When an In atom (bonded to 5 O; to 6 O without the defect; 2.10 Å from the defect) at an O vacancy (charge 0; the missing O was bonded to 3 In; nearest metals In at 1.6 Å, In at 1.9 Å, In at 2.1 Å, In at 3.6 Å and In at 3.6 Å) in a-InZnO (In:Zn = 5:1) is calculated with HSE06 on r2SCAN geometries (remark: such values missed their lab check, which had only other elements; a learned potential made the glass), the C_Q(¹¹⁵In) is -269 MHz.
We ran HSE06 on r2SCAN geometries on an In atom (bonded to 6 O; 3.47 Å from the defect) at an O vacancy holding two H (charge +2; as one H on metal and a hydroxyl; the missing O was bonded to 1 In and 2 Ga; nearest metals Ga at 1.8 Å, Ga at 2.0 Å, In at 2.6 Å, In at 3.3 Å and In at 3.3 Å) in a-InGaO (In:Ga = 2:1) (remark: such values missed their lab check, which had only other elements; a learned potential made the glass; includes a lasting rearrangement of the glass) and found that its C_Q(¹¹⁵In) is 280 MHz.